Calculated properties

| Crystal | Symmetry | System | Theory | Result |
|---|---|---|---|---|
| SnSi$_{3}$ | P-4m2, tetragonal | 0.5 GPa | HSE06 | mean atomic volume 23.1 Å³ per atom |
| TiCoAl2 | P4/mmm | - | GGA-PBEsol | second-order elastic constant C$_{12}$ 125.9 GPa; second-order elastic constant C$_{13}$ 95.48 GPa; second-order elastic constant C$_{33}$ 227.7 GPa; second-order elastic constant C$_{44}$ 123.1 GPa; maximum atom-resolved spin moment 0.284 μB; Poisson's ratio (Voigt–Reuss–Hill average) 0.261 |
| LaLuSi$_{2}$O$_{7}$ | C2, monoclinic | in the YLuSi$_{2}$O$_{7}$ lattice | sX-LDA | theoretical minimum direct band gap 6.469 eV |
| Ba$_{3}$S$_{2}$Te | P-3m1, trigonal | - | HSE06 | theoretical minimum direct band gap 2.594 eV |